InScN2 [R-3m] by DFT (PBEsol) -> computed lowest direct bandgap 2.271 eV
NaCl-type CsF by DFT (PBE) -> computed lowest direct bandgap 5.756 eV
BeLiBO3 [P-1] by HSE06@PBE -> computed lowest direct bandgap 8.246 eV
ZnCd3Te4(010) surface [Cm], 6.8 Å thick by DFT (PBEsol) -> computed lowest direct bandgap 1.919 eV
LiSbO3 [R-3] by DFT (r2SCAN) -> computed lowest direct bandgap 4.015 eV
HfSrCO [R3m] by HSE06@PBE -> computed lowest direct bandgap 1.869 eV
Al2Ga2PAs3(11-20) surface [R3m], 5.9 Å thick by DFT-LDA -> computed lowest direct bandgap 0.350 eV
rutile SnO2(110) surface [P4_2/mnm], 10.1 Å thick by HSE06@PBE -> computed lowest direct bandgap 2.333 eV; vs observed: bulk SnO2 (P42/mnm): band gap 3.6 eV (bulk)